NaCuH2S2 (space group C2) by r²SCAN → direction-averaged hole mass m<sub>h</sub> (harmonic mean) 1.940 m0